Calculated properties

Formula  System  Functional  Remark  Result
amorphous In-Ga-Zn oxide (In:Ga:Zn = 2:1:1)  In atom (bonded to 5 O; 3.24 Å from the defect) at an O vacancy (charge 0; the missing O was bonded to 1 In and 2 Ga; nearest metals Ga at 1.6 Å, Ga at 1.6 Å, In at 2.1 Å, Zn at 3.2 Å and In at 3.2 Å)  r2SCAN meta-GGA  such values missed their lab check, which had only other elements; a learned potential made the glass  QCC C_Q for In-115 202 MHz; quadrupole asymmetry parameter η 0.67
amorphous indium gallium zinc oxide with an atomic ratio of In:Ga:Zn = 3:1:2  In atom (bonded to 5 O at 2.02 to 2.25 Å), quenched structure 4, no defects  LAK on r²SCAN geometries  such values missed their lab check, which had only other elements; a learned potential made the glass  QCC C_Q for In-115 -207 MHz
InGaZnO4 (amorphous, quench rate = 3 K/ps)  In atom (bonded to 6 O and 1 H; to 6 O without the defect; 1.98 Å from the defect) at interstitial H (charge -1; as H on metal; nearest metals Zn at 1.8 Å, In at 2.0 Å, Zn at 2.1 Å, Ga at 3.1 Å and Ga at 3.4 Å)  HSE06 on r²SCAN geometries  such values missed their lab check, which had only other elements; a learned potential made the glass; usually not the lowest form at this charge; includes a lasting rearrangement of the glass; the sign means little, as η is near 1  QCC C_Q for In-115 -149 MHz
amorphous indium gallium zinc oxide with an atomic ratio of In:Ga:Zn = 4:1:1  In atom (bonded to 6 O; 3.98 Å from the defect) at an O vacancy holding one H (charge -1; as H on metal; the missing O was bonded to 2 In and 1 Ga; nearest metals In at 1.7 Å, In at 1.8 Å, In at 2.1 Å, In at 3.0 Å and In at 3.6 Å)  r2SCAN meta-GGA  such values missed their lab check, which had only other elements; a learned potential made the glass; it may ionize in a larger cell; metals trap two of the electrons, and in HSE06 such forms are almost never as stable as charge +1  QCC C_Q for In-115 166 MHz; quadrupole asymmetry parameter η 0.85
amorphous In-Ga-Zn oxide (In:Ga:Zn = 10:1:1)  In atom (bonded to 5 O; 2.93 Å from the defect) at interstitial H (charge -1; as a hydroxyl; nearest metals In at 2.4 Å, In at 2.5 Å, In at 2.6 Å, In at 2.7 Å and In at 2.9 Å)  r2SCAN meta-GGA  such values missed their lab check, which had only other elements; a learned potential made the glass; the structure isn't a minimum in HSE06; it may ionize in a larger cell; metals trap two of the electrons, and in HSE06 such forms are almost never as stable as charge +1; includes a lasting rearrangement of the glass  QCC C_Q for In-115 -204 MHz; quadrupole asymmetry parameter η 0.54
amorphous indium gallium zinc oxide with an atomic ratio of In:Ga:Zn = 5:1:6  In atom (with a share of the trapped electrons; neighbours O at 2.16, 2.19 and 2.21 Å; nearest metal Zn at 2.64 Å; 3.49 Å from the defect) at interstitial H (charge -1; as a hydroxyl; nearest metals Zn at 2.4 Å, Zn at 2.5 Å, Zn at 2.5 Å, Ga at 2.7 Å and In at 2.8 Å)  r2SCAN meta-GGA  such values missed their lab check, which had only other elements; a learned potential made the glass; it may ionize in a larger cell; metals trap two of the electrons, and in HSE06 such forms are almost never as stable as charge +1; includes a lasting rearrangement of the glass  QCC C_Q for In-115 -228 MHz; quadrupole asymmetry parameter η 0.55
a-In2O3  In atom (bonded to 6 O; 3.34 Å from the defect) at interstitial H (charge -1; as a hydroxyl; nearest metals In at 2.6 Å, In at 2.7 Å, In at 2.8 Å, In at 2.9 Å and In at 2.9 Å)  HSE06 on r²SCAN geometries  such values missed their lab check, which had only other elements; a learned potential made the glass; it may ionize in a larger cell; metals trap two of the electrons, and in HSE06 such forms are almost never as stable as charge +1; includes a lasting rearrangement of the glass  QCC C_Q for In-115 -145 MHz
amorphous indium gallium zinc oxide with an atomic ratio of In:Ga:Zn = 4:2:3  In atom (bonded to 4 O; to 5 O without the defect; 3.93 Å from the defect) at interstitial H (charge -1; as H on metal; nearest metals Zn at 1.7 Å, In at 2.0 Å, Zn at 2.4 Å, Ga at 3.2 Å and In at 3.2 Å)  r2SCAN meta-GGA  such values missed their lab check, which had only other elements; a learned potential made the glass; usually not the lowest form at this charge  QCC C_Q for In-115 207 MHz; quadrupole asymmetry parameter η 0.63
amorphous In-Ga-O with In:Ga = 1:2  In atom (bonded to 5 O; 3.28 Å from the defect) at an O vacancy holding two H (charge 0; as two H on metals; the missing O was bonded to 4 Ga; nearest metals Ga at 1.6 Å, Ga at 2.1 Å, Ga at 2.3 Å, Ga at 2.3 Å and Ga at 3.2 Å)  r2SCAN meta-GGA  such values missed their lab check, which had only other elements; a learned potential made the glass  QCC C_Q for In-115 155 MHz; quadrupole asymmetry parameter η 0.81
amorphous In-Zn-O with In:Zn = 1:3  In atom (bonded to 5 O; 4.00 Å from the defect) at an O vacancy holding one H (charge +1; as H on metal; the missing O was bonded to 1 In and 3 Zn; nearest metals Zn at 1.9 Å, Zn at 2.0 Å, In at 2.3 Å, Zn at 2.4 Å and Zn at 3.1 Å)  LAK on r²SCAN geometries  such values missed their lab check, which had only other elements; a learned potential made the glass  QCC C_Q for In-115 164 MHz
amorphous In-Zn oxide (In:Zn = 1:1)  In atom (bonded to 6 O; 3.90 Å from the defect) at interstitial H (charge -1; as H on metal; nearest metals In at 1.7 Å, In at 1.9 Å, In at 2.7 Å, In at 2.8 Å and In at 3.4 Å)  r2SCAN meta-GGA  such values missed their lab check, which had only other elements; a learned potential made the glass; usually not the lowest form at this charge  QCC C_Q for In-115 -179 MHz; quadrupole asymmetry parameter η 0.33
amorphous indium gallium zinc oxide with an atomic ratio of In:Ga:Zn = 1:1:2  In atom (bonded to 6 O; 3.63 Å from the defect) at interstitial H (charge -1; as H on metal; nearest metals Zn at 1.7 Å, Zn at 1.9 Å, In at 2.2 Å, Zn at 2.7 Å and Ga at 3.5 Å)  HSE06 on r²SCAN geometries  such values missed their lab check, which had only other elements; a learned potential made the glass; usually not the lowest form at this charge  QCC C_Q for In-115 -305 MHz
amorphous indium gallium zinc oxide with an atomic ratio of In:Ga:Zn = 5:1:3  In atom (bonded to 6 O; 3.50 Å from the defect) at interstitial H (charge -1; as a hydroxyl; nearest metals Zn at 2.3 Å, Zn at 2.6 Å, Zn at 2.6 Å, In at 2.7 Å and Ga at 3.0 Å)  r2SCAN meta-GGA  such values missed their lab check, which had only other elements; a learned potential made the glass; it may ionize in a larger cell; metals trap two of the electrons, and in HSE06 such forms are almost never as stable as charge +1  QCC C_Q for In-115 -141 MHz; quadrupole asymmetry parameter η 0.75
amorphous In-Ga-Zn oxide (In:Ga:Zn = 2:2:1)  In atom (bonded to 6 O at 2.12 to 2.48 Å), defect-free, quenched sample 5  HSE06 on r²SCAN geometries  such values missed their lab check, which had only other elements; a learned potential made the glass  QCC C_Q for In-115 -201 MHz
amorphous In-Ga-O with In:Ga = 1:5  In atom (bonded to 6 O at 2.10 to 2.32 Å), quenched structure 2, no defects  LAK on r²SCAN geometries  such values missed their lab check, which had only other elements; a learned potential made the glass  QCC C_Q for In-115 213 MHz
amorphous In-Ga-O with In:Ga = 2:1  In atom (neighbours O at 2.06, 2.07, 2.15, 2.21 and 2.38 Å; nearest metal In at 3.19 Å; 2.61 Å from the defect) at an O vacancy (charge +2; the missing O was bonded to 3 In and 1 Ga; nearest metals Ga at 2.1 Å, In at 2.2 Å, In at 2.6 Å, In at 2.6 Å and Ga at 3.3 Å)  HSE06 on r²SCAN geometries  such values missed their lab check, which had only other elements; a learned potential made the glass  QCC C_Q for In-115 387 MHz; quadrupole asymmetry parameter η 0.30